With HSE06 + spin-orbit coupling, we obtain for holes in Ba2InO3Cl (space group P4/nmm) a 600 K Seebeck coefficient when doped to 1e+18 carriers per cubic centimeter of 606 uV/K, a 600 K Seebeck coefficient when doped to 1e+19 carriers per cubic centimeter of 408 uV/K, a 600 K Seebeck coefficient when doped to 1e+20 carriers per cubic centimeter of 210 uV/K and a 600 K Seebeck coefficient when doped to 1e+21 carriers per cubic centimeter of 48 uV/K.
With HSE06 + spin-orbit coupling, we obtain for mobile electrons in BrCsO₃ (space group R3m, #160) a 600 K Seebeck coefficient when doped to 1e+18 carriers per cubic centimeter of -601 uV/K, a 600 K Seebeck coefficient when doped to 1e+19 carriers per cubic centimeter of -404 uV/K, a 600 K Seebeck coefficient when doped to 1e+20 carriers per cubic centimeter of -222 uV/K and a 600 K Seebeck coefficient when doped to 1e+21 carriers per cubic centimeter of -99 uV/K.
With HSE06 + spin-orbit coupling, we obtain for mobile electrons in PdSe₂Tl₂ (space group Pbam, #55) a 600 K Seebeck coefficient when doped to 1e+18 carriers per cubic centimeter of -104 uV/K, a 600 K Seebeck coefficient when doped to 1e+19 carriers per cubic centimeter of -164 uV/K, a 600 K Seebeck coefficient when doped to 1e+20 carriers per cubic centimeter of -236 uV/K and a 600 K Seebeck coefficient when doped to 1e+21 carriers per cubic centimeter of -102 uV/K.
With HSE06 + spin-orbit coupling, we obtain for electrons in YAgSn2Se4 (space group P2/m) a 600 K Seebeck coefficient when doped to 1e+18 carriers per cubic centimeter of -583 uV/K, a 600 K Seebeck coefficient when doped to 1e+19 carriers per cubic centimeter of -390 uV/K, a 600 K Seebeck coefficient when doped to 1e+20 carriers per cubic centimeter of -224 uV/K and a 600 K Seebeck coefficient when doped to 1e+21 carriers per cubic centimeter of -98 uV/K.
Calculations on holes in P₆S₁₈Zn₄ (space group C2/m, #12) with r²SCAN + spin-orbit coupling yield a 600 K Seebeck coefficient when doped to 1e+18 carriers per cubic centimeter of 671 uV/K, a 600 K Seebeck coefficient when doped to 1e+19 carriers per cubic centimeter of 472 uV/K, a 600 K Seebeck coefficient when doped to 1e+20 carriers per cubic centimeter of 275 uV/K and a 600 K Seebeck coefficient when doped to 1e+21 carriers per cubic centimeter of 83 uV/K.
With r²SCAN + spin-orbit coupling, we obtain for mobile electrons in AuCu₂S₄Sb (space group I4̄2m, #121) (remark: The undoped crystal's own electrons and holes change the coefficient by 10 μV/K or more up to 10²⁰ per cm³ at 300 K, up to 10²⁰ at 600 K and up to 10²¹ at 900 K, and the second set's often at heavier doping and lower temperature too. Those values, of which some even have their sign reversed, hang on the overlap, and on giving electrons and holes the same relaxation time. r2SCAN can close a real gap. HSE06 gives these bands a gap of 0.34 eV) a 600 K Seebeck coefficient when doped to 1e+18 carriers per cubic centimeter of 7 uV/K, a 600 K Seebeck coefficient when doped to 1e+19 carriers per cubic centimeter of 0 uV/K, a 600 K Seebeck coefficient when doped to 1e+20 carriers per cubic centimeter of -54 uV/K and a 600 K Seebeck coefficient when doped to 1e+21 carriers per cubic centimeter of -63 uV/K.
Calculations on holes in K2ZnGe2O6 (space group C2221) with r²SCAN + spin-orbit coupling yield a 600 K Seebeck coefficient when doped to 1e+18 carriers per cubic centimeter of 769 uV/K, a 600 K Seebeck coefficient when doped to 1e+19 carriers per cubic centimeter of 570 uV/K, a 600 K Seebeck coefficient when doped to 1e+20 carriers per cubic centimeter of 373 uV/K and a 600 K Seebeck coefficient when doped to 1e+21 carriers per cubic centimeter of 184 uV/K.
Calculations on mobile electrons in B₂KO₆Sb (space group Cc, #9) with HSE06 + spin-orbit coupling yield a 600 K Seebeck coefficient when doped to 1e+18 carriers per cubic centimeter of -525 uV/K, a 600 K Seebeck coefficient when doped to 1e+19 carriers per cubic centimeter of -329 uV/K, a 600 K Seebeck coefficient when doped to 1e+20 carriers per cubic centimeter of -149 uV/K and a 600 K Seebeck coefficient when doped to 1e+21 carriers per cubic centimeter of -43 uV/K.
Calculations on holes in B2 PbS with r²SCAN + spin-orbit coupling (remark: The undoped crystal's own electrons and holes change the coefficient by 10 μV/K or more up to 10²¹ per cm³ at 300 K, up to 10²¹ at 600 K and up to 10²¹ at 900 K, and the second set's often at heavier doping and lower temperature too. Those values hang on the overlap, and on giving electrons and holes the same relaxation time. r2SCAN can close a real gap. HSE06 gives these bands no gap) yield a 600 K Seebeck coefficient when doped to 1e+18 carriers per cubic centimeter of 70 uV/K, a 600 K Seebeck coefficient when doped to 1e+19 carriers per cubic centimeter of 70 uV/K, a 600 K Seebeck coefficient when doped to 1e+20 carriers per cubic centimeter of 71 uV/K and a 600 K Seebeck coefficient when doped to 1e+21 carriers per cubic centimeter of 73 uV/K.
With HSE06 + spin-orbit coupling, we obtain for holes in Sn3As2S6 (space group P-3) a 600 K Seebeck coefficient when doped to 1e+18 carriers per cubic centimeter of 405 uV/K, a 600 K Seebeck coefficient when doped to 1e+19 carriers per cubic centimeter of 216 uV/K and a 600 K Seebeck coefficient when doped to 1e+20 carriers per cubic centimeter of 75 uV/K.
Calculations on holes in ZnInGaO4 (space group Cmcm) with HSE06 + spin-orbit coupling yield a 600 K Seebeck coefficient when doped to 1e+18 carriers per cubic centimeter of 782 uV/K, a 600 K Seebeck coefficient when doped to 1e+19 carriers per cubic centimeter of 583 uV/K, a 600 K Seebeck coefficient when doped to 1e+20 carriers per cubic centimeter of 386 uV/K and a 600 K Seebeck coefficient when doped to 1e+21 carriers per cubic centimeter of 194 uV/K.
Calculations on electrons in BaAgGaF6 (space group P312) with HSE06 + spin-orbit coupling yield a 600 K Seebeck coefficient when doped to 1e+18 carriers per cubic centimeter of -511 uV/K, a 600 K Seebeck coefficient when doped to 1e+19 carriers per cubic centimeter of -315 uV/K and a 600 K Seebeck coefficient when doped to 1e+20 carriers per cubic centimeter of -137 uV/K.
With HSE06 + spin-orbit coupling, we obtain for holes in AlK₃O₃ (space group C2/m, #12) (remark: The holes are so heavy that they may hop rather than move in bands, which the calculation assumes) a 600 K Seebeck coefficient when doped to 1e+18 carriers per cubic centimeter of 843 uV/K, a 600 K Seebeck coefficient when doped to 1e+19 carriers per cubic centimeter of 644 uV/K, a 600 K Seebeck coefficient when doped to 1e+20 carriers per cubic centimeter of 446 uV/K and a 600 K Seebeck coefficient when doped to 1e+21 carriers per cubic centimeter of 248 uV/K.
Calculations on holes in Ba₂BiLaO₆ (space group C2/m, #12) with HSE06 + spin-orbit coupling yield a 600 K Seebeck coefficient when doped to 1e+18 carriers per cubic centimeter of 765 uV/K, a 600 K Seebeck coefficient when doped to 1e+19 carriers per cubic centimeter of 567 uV/K, a 600 K Seebeck coefficient when doped to 1e+20 carriers per cubic centimeter of 370 uV/K and a 600 K Seebeck coefficient when doped to 1e+21 carriers per cubic centimeter of 181 uV/K.
Calculations on mobile electrons in LaPdScSe₃ (space group P2₁/m, #11) with r²SCAN + spin-orbit coupling (remark: The undoped crystal's own electrons and holes change the coefficient by 10 μV/K or more up to 10²⁰ per cm³ at 300 K, up to 10²⁰ at 600 K and up to 10²⁰ at 900 K, and the second set's often at heavier doping and lower temperature too. Those values hang on the overlap, and on giving electrons and holes the same relaxation time. r2SCAN can close a real gap. HSE06 gives these bands a gap of 0.21 eV) yield a 600 K Seebeck coefficient when doped to 1e+18 carriers per cubic centimeter of -33 uV/K, a 600 K Seebeck coefficient when doped to 1e+19 carriers per cubic centimeter of -41 uV/K, a 600 K Seebeck coefficient when doped to 1e+20 carriers per cubic centimeter of -84 uV/K and a 600 K Seebeck coefficient when doped to 1e+21 carriers per cubic centimeter of -45 uV/K.
Calculations on holes in LaBiS3 (space group P21/m) with HSE06 + spin-orbit coupling yield a 600 K Seebeck coefficient when doped to 1e+18 carriers per cubic centimeter of 652 uV/K, a 600 K Seebeck coefficient when doped to 1e+19 carriers per cubic centimeter of 454 uV/K, a 600 K Seebeck coefficient when doped to 1e+20 carriers per cubic centimeter of 258 uV/K and a 600 K Seebeck coefficient when doped to 1e+21 carriers per cubic centimeter of 73 uV/K.
Calculations on mobile electrons in BaCuLaSSe₂ (space group Cmcm, #63) with r²SCAN + spin-orbit coupling yield a 600 K Seebeck coefficient when doped to 1e+18 carriers per cubic centimeter of -523 uV/K, a 600 K Seebeck coefficient when doped to 1e+19 carriers per cubic centimeter of -327 uV/K and a 600 K Seebeck coefficient when doped to 1e+20 carriers per cubic centimeter of -146 uV/K.
With r²SCAN + spin-orbit coupling, we obtain for holes in BiRhSe (space group P2₁3, #198) (remark: The undoped crystal's own electrons and holes change the coefficient by 10 μV/K or more up to 10¹⁸ per cm³ at 300 K, up to 10¹⁹ at 600 K and up to 10²⁰ at 900 K, and the second set's often at heavier doping and lower temperature too. Those values hang on the gap, and on giving electrons and holes the same relaxation time. r2SCAN usually makes a gap too narrow. HSE06 gives these bands a gap of 0.54 eV) a 600 K Seebeck coefficient when doped to 1e+18 carriers per cubic centimeter of 128 uV/K, a 600 K Seebeck coefficient when doped to 1e+19 carriers per cubic centimeter of 250 uV/K, a 600 K Seebeck coefficient when doped to 1e+20 carriers per cubic centimeter of 237 uV/K and a 600 K Seebeck coefficient when doped to 1e+21 carriers per cubic centimeter of 89 uV/K.
With HSE06, we obtain for mobile electrons in KNdTe₂ (space group R3̄m, #166) a 600 K Seebeck coefficient when doped to 1e+18 carriers per cubic centimeter of -614 uV/K, a 600 K Seebeck coefficient when doped to 1e+19 carriers per cubic centimeter of -416 uV/K, a 600 K Seebeck coefficient when doped to 1e+20 carriers per cubic centimeter of -226 uV/K and a 600 K Seebeck coefficient when doped to 1e+21 carriers per cubic centimeter of -80 uV/K.
With HSE06 + spin-orbit coupling, we obtain for mobile electrons in PbSnTe₂ (space group R3̄m, #166) a 600 K Seebeck coefficient when doped to 1e+18 carriers per cubic centimeter of -29 uV/K, a 600 K Seebeck coefficient when doped to 1e+19 carriers per cubic centimeter of -161 uV/K and a 600 K Seebeck coefficient when doped to 1e+20 carriers per cubic centimeter of -107 uV/K.
With HSE06 + spin-orbit coupling, we obtain for mobile electrons in Hf₃N₂O₃ (space group Cmc2₁, #36) a 600 K Seebeck coefficient when doped to 1e+18 carriers per cubic centimeter of -732 uV/K, a 600 K Seebeck coefficient when doped to 1e+19 carriers per cubic centimeter of -534 uV/K, a 600 K Seebeck coefficient when doped to 1e+20 carriers per cubic centimeter of -337 uV/K and a 600 K Seebeck coefficient when doped to 1e+21 carriers per cubic centimeter of -153 uV/K.
Calculations on holes in ordered Mg₀.₂₅Cd₀.₇₅O (space group Cmmm, #65) with r²SCAN + spin-orbit coupling (remark: The undoped crystal's own electrons and holes change the coefficient by 10 μV/K or more up to 10¹⁸ per cm³ at 600 K and up to 10¹⁹ at 900 K, and the second set's often at heavier doping and lower temperature too. Those values, of which some even have their sign reversed, hang on the gap, and on giving electrons and holes the same relaxation time. r2SCAN usually makes a gap too narrow. HSE06 gives these bands a gap of 1.33 eV) yield a 600 K Seebeck coefficient when doped to 1e+18 carriers per cubic centimeter of 313 uV/K, a 600 K Seebeck coefficient when doped to 1e+19 carriers per cubic centimeter of 569 uV/K, a 600 K Seebeck coefficient when doped to 1e+20 carriers per cubic centimeter of 382 uV/K and a 600 K Seebeck coefficient when doped to 1e+21 carriers per cubic centimeter of 192 uV/K.
With HSE06 + spin-orbit coupling, we obtain for holes in B₂InO₆Sc (space group R3̄, #148) a 600 K Seebeck coefficient when doped to 1e+18 carriers per cubic centimeter of 768 uV/K, a 600 K Seebeck coefficient when doped to 1e+19 carriers per cubic centimeter of 570 uV/K, a 600 K Seebeck coefficient when doped to 1e+20 carriers per cubic centimeter of 373 uV/K and a 600 K Seebeck coefficient when doped to 1e+21 carriers per cubic centimeter of 184 uV/K.
With r²SCAN + spin-orbit coupling, we obtain for holes in Ba₃C₃N₃Rh (space group P6₃/m, #176) (remark: The undoped crystal's own electrons and holes change the coefficient by 10 μV/K or more up to 10¹⁹ per cm³ at 600 K and up to 10²⁰ at 900 K, and the second set's often at heavier doping and lower temperature too. Those values, of which some even have their sign reversed, hang on the gap, and on giving electrons and holes the same relaxation time. r2SCAN usually makes a gap too narrow. HSE06 gives these bands a gap of 0.97 eV) a 600 K Seebeck coefficient when doped to 1e+18 carriers per cubic centimeter of 132 uV/K, a 600 K Seebeck coefficient when doped to 1e+19 carriers per cubic centimeter of 509 uV/K, a 600 K Seebeck coefficient when doped to 1e+20 carriers per cubic centimeter of 331 uV/K and a 600 K Seebeck coefficient when doped to 1e+21 carriers per cubic centimeter of 129 uV/K.
With r²SCAN + spin-orbit coupling, we obtain for electrons in NbFeP (space group Pnma) (remark: The undoped crystal's own electrons and holes change the coefficient by 10 μV/K or more up to 10²¹ per cm³ at 300 K, up to 10²¹ at 600 K and up to 10²¹ at 900 K, and the second set's often at heavier doping and lower temperature too. Those values, of which some even have their sign reversed, hang on the overlap, and on giving electrons and holes the same relaxation time. r2SCAN can close a real gap) a 600 K Seebeck coefficient when doped to 1e+18 carriers per cubic centimeter of -3 uV/K, a 600 K Seebeck coefficient when doped to 1e+19 carriers per cubic centimeter of -3 uV/K, a 600 K Seebeck coefficient when doped to 1e+20 carriers per cubic centimeter of -3 uV/K and a 600 K Seebeck coefficient when doped to 1e+21 carriers per cubic centimeter of -4 uV/K.
Calculations on holes in BaAg2S2 (space group P-3m1) with r²SCAN + spin-orbit coupling yield a 600 K Seebeck coefficient when doped to 1e+18 carriers per cubic centimeter of 700 uV/K, a 600 K Seebeck coefficient when doped to 1e+19 carriers per cubic centimeter of 502 uV/K, a 600 K Seebeck coefficient when doped to 1e+20 carriers per cubic centimeter of 312 uV/K and a 600 K Seebeck coefficient when doped to 1e+21 carriers per cubic centimeter of 157 uV/K.
Calculations on electrons in Ca6HfS8 (space group Fm-3m) with HSE06 + spin-orbit coupling yield a 600 K Seebeck coefficient when doped to 1e+18 carriers per cubic centimeter of -621 uV/K, a 600 K Seebeck coefficient when doped to 1e+19 carriers per cubic centimeter of -424 uV/K, a 600 K Seebeck coefficient when doped to 1e+20 carriers per cubic centimeter of -234 uV/K and a 600 K Seebeck coefficient when doped to 1e+21 carriers per cubic centimeter of -85 uV/K.
With HSE06 + spin-orbit coupling, we obtain for mobile electrons in tetragonal zircon BiO₄V a 600 K Seebeck coefficient when doped to 1e+18 carriers per cubic centimeter of -739 uV/K, a 600 K Seebeck coefficient when doped to 1e+19 carriers per cubic centimeter of -541 uV/K, a 600 K Seebeck coefficient when doped to 1e+20 carriers per cubic centimeter of -343 uV/K and a 600 K Seebeck coefficient when doped to 1e+21 carriers per cubic centimeter of -149 uV/K.
With HSE06 + spin-orbit coupling, we obtain for electrons in Sr2SnS4 (space group Ama2) a 600 K Seebeck coefficient when doped to 1e+18 carriers per cubic centimeter of -490 uV/K, a 600 K Seebeck coefficient when doped to 1e+19 carriers per cubic centimeter of -295 uV/K, a 600 K Seebeck coefficient when doped to 1e+20 carriers per cubic centimeter of -128 uV/K and a 600 K Seebeck coefficient when doped to 1e+21 carriers per cubic centimeter of -44 uV/K.
Calculations on mobile electrons in HK₂S₄SbZn (space group P1̄, #2) with r²SCAN + spin-orbit coupling yield a 600 K Seebeck coefficient when doped to 1e+18 carriers per cubic centimeter of -677 uV/K, a 600 K Seebeck coefficient when doped to 1e+19 carriers per cubic centimeter of -479 uV/K, a 600 K Seebeck coefficient when doped to 1e+20 carriers per cubic centimeter of -286 uV/K and a 600 K Seebeck coefficient when doped to 1e+21 carriers per cubic centimeter of -108 uV/K.
Calculations on holes in PdRuSb₂Zr₂ (space group I4̄2d, #122) with r²SCAN + spin-orbit coupling (remark: The undoped crystal's own electrons and holes change the coefficient by 10 μV/K or more up to 10¹⁹ per cm³ at 900 K, and the second set's often at heavier doping and lower temperature too. Those values hang on the gap, and on giving electrons and holes the same relaxation time. HSE06 gives these bands a gap of 1.14 eV) yield a 600 K Seebeck coefficient when doped to 1e+18 carriers per cubic centimeter of 728 uV/K, a 600 K Seebeck coefficient when doped to 1e+19 carriers per cubic centimeter of 532 uV/K, a 600 K Seebeck coefficient when doped to 1e+20 carriers per cubic centimeter of 341 uV/K and a 600 K Seebeck coefficient when doped to 1e+21 carriers per cubic centimeter of 180 uV/K.
Calculations on electrons in Sc2Te3 (space group R-3) with HSE06 + spin-orbit coupling yield a 600 K Seebeck coefficient when doped to 1e+18 carriers per cubic centimeter of -297 uV/K, a 600 K Seebeck coefficient when doped to 1e+19 carriers per cubic centimeter of -500 uV/K, a 600 K Seebeck coefficient when doped to 1e+20 carriers per cubic centimeter of -308 uV/K and a 600 K Seebeck coefficient when doped to 1e+21 carriers per cubic centimeter of -108 uV/K.